DFT results

formula & space group & system & method & remark & result \\
\hline
carbon & No. 227 & ordered alloy with Sn on 1 of 16 C sites, neutral C15Sn cell of symmetry F-43m, in tension along [111], other stresses relaxed & HSE06 on r2SCAN geometries & not checked against measurements; earlier instabilities weren't tested & theoretical tensile strength (estimated at the strain of the r2SCAN stress peak) 23.1 GPa \\
silicon carbide & No. 186 & 4H polytype, in tension along [10-11], other stresses relaxed & r2SCAN meta-GGA & this method missed its lab check & ideal tensile strength (first maximum of the true stress) 53.4 GPa; ratio of theoretical strength to Young's modulus (σ_th/E) 0.113 \\
Si & Fd-3m & ordered alloy with As on 1 of 8 Si sites, neutral Si7As cell of symmetry P-43m, in tension along [111], other stresses relaxed & HSE06 on r2SCAN geometries & not checked against measurements; earlier instabilities weren't tested & theoretical tensile strength (estimated at the strain of the r2SCAN stress peak) 15.8 GPa \\
AlN & P63mc & wurtzite structure, under a constant hydrostatic tension of 2 GPa, in tension along [2-1-10], other stresses relaxed, stress and strain counted from the hydrostatic state & HSE06 on r2SCAN geometries & not checked against measurements & theoretical tensile strength (estimated at the strain of the r2SCAN stress peak) 37.2 GPa \\
platinum dialuminide & No. 225 & fluorite-type structure, in tension along [110], other stresses relaxed & DFT (PBEsol) & the same calculation in r2SCAN missed its lab check; in r2SCAN an instability sets in before the peak; the crystal gives way abruptly & ideal tensile strength (first maximum of the true stress) 23.2 GPa \\
germanium & No. 227 & ordered alloy with B on 1 of 16 Ge sites, neutral Ge15B cell of symmetry F-43m, in tension along [111], other stresses relaxed & HSE06 on r2SCAN geometries & not checked against measurements; a rough estimate, from a coarse k-mesh; earlier instabilities weren't tested & theoretical tensile strength (estimated at the strain of the r2SCAN stress peak) 15.6 GPa \\
boron arsenide & No. 216 & in tension along [100], other stresses relaxed & r2SCAN meta-GGA & this method missed its lab check & ideal tensile strength (first maximum of the true stress) 52.5 GPa; ratio of theoretical strength to Young's modulus (σ_th/E) 0.200 \\
Au & Fm-3m & in tension along [111], other stresses relaxed & DFT (PBEsol) & the same calculation in r2SCAN missed its lab check; in r2SCAN an instability sets in before the peak & ideal tensile strength (first maximum of the true stress) 10.9 GPa \\
the Σ3 (111)[1-10] symmetric tilt grain boundary in CsCl-type NiAl & - & pulled along its normal at 0 K with the lateral lattice held, 32-site bicrystal 4.0 Å across at its narrowest with boundaries 14 Å apart, 450 eV cutoff & DFT (PBEsol) & not checked against measurements; usually a few % past an instability & theoretical tensile strength (peak normal stress) 24.7 GPa \\
CaF2 & Fm-3m & fluorite-type structure, in tension along [111], other stresses relaxed & r2SCAN meta-GGA & this method missed its lab check; in r2SCAN an instability sets in before the peak & ideal tensile strength (first maximum of the true stress) 6.77 GPa; ratio of theoretical strength to Young's modulus (σ_th/E) 0.072 \\
Σ11 (113)[1-10] symmetric tilt grain boundary in fcc Ir & - & pulled along its normal at 0 K with the lateral lattice held, 22-site bicrystal 2.7 Å across at its narrowest with boundaries 13 Å apart, 450 eV cutoff & RPBE & not checked against measurements; usually a few % past an instability & theoretical tensile strength (peak normal stress) 33.6 GPa \\
perfect crystal of hcp Ru & - & pulled normal to (10-12) at 0 K with the lateral lattice held and no shear, in its smallest cell, which allows no slip & DFT (PBEsol) & not checked against measurements & theoretical tensile strength (peak normal stress) 42.8 GPa \\
barium titanate & No. 99 & tetragonal perovskite structure, in tension along [100], other stresses relaxed & HSE06 on r2SCAN geometries & the same calculation in r2SCAN missed its lab check; in r2SCAN the structure is unstable, or nearly so, even before it's strained; earlier instabilities weren't tested & theoretical tensile strength (estimated at the strain of the r2SCAN stress peak) 20.6 GPa \\
tungsten disilicide & No. 139 & C11b structure, under a constant hydrostatic tension of 2 GPa, in tension along [100], other stresses relaxed, stress and strain counted from the hydrostatic state & DFT (PBEsol) & not checked against measurements; in r2SCAN an instability sets in before the peak & ideal tensile strength (first maximum of the true stress) 35.2 GPa; nominal tensile strain at the stress maximum 14.2 % \\
copper & No. 225 & in tension along [100], other stresses relaxed & DFT (PBEsol) & the same calculation in r2SCAN missed its lab check; in r2SCAN an instability sets in before the peak & ideal tensile strength (first maximum of the true stress) 29.4 GPa \\
Re substituting for Mo at the Σ3 (111)[1-10] symmetric tilt grain boundary in bcc Mo & - & one Re atom per 0.17 nm² of boundary, pulled along its normal at 0 K with the lateral lattice held, 30-site bicrystal 4.5 Å across at its narrowest with boundaries 14 Å apart & RPBE & not checked against measurements; usually a few % past an instability & theoretical tensile strength (peak normal stress) 33.2 GPa \\